a photodiode's simulation (drift-diffusion, with HSE06's gap and AMSET on r²SCAN's bands) gives SnS2 [Fdd2] a photodiode 3 dB bandwidth of 2.43 GHz, a bandwidth-efficiency product (BEP) of 2.43 GHz, a photocurrent density at saturation of 105.0 A/cm² and a quantum efficiency under 248 nm illumination of 100 %.
a photodiode's simulation (drift-diffusion, with HSE06's gap and AMSET on r²SCAN+U's bands) gives ilmenite-type CuO3V [R-3, rhombohedral] a photodiode 3 dB bandwidth of 0.37 GHz, a bandwidth-efficiency product (BEP) of 0.37 GHz, a photocurrent density at saturation of 52.6 A/cm² and a quantum efficiency under 670 nm illumination of 100 %.
a photodiode's simulation (drift-diffusion, with HSE06's gap and AMSET on r²SCAN's bands) gives S3Sr2Zn [Pnma, orthorhombic] (remark: for evenly absorbed light, since the calculation absorbs none) a photodiode 3 dB bandwidth of 6.80 GHz and a photocurrent density at saturation of 3038.1 A/cm².
a photodiode's simulation (drift-diffusion, with HSE06's gap and AMSET on r²SCAN's bands) predicts that Mg5Se4S [Cmc21] (wavelength: 355, thickness: 2000, diameter: 80, bias: 5, gap: HSE06, bands: semilocal) (remark: for evenly absorbed light, since the calculation absorbs none) has a photodiode 3 dB bandwidth of 1.12 GHz and a photocurrent density at saturation of 161.8 A/cm².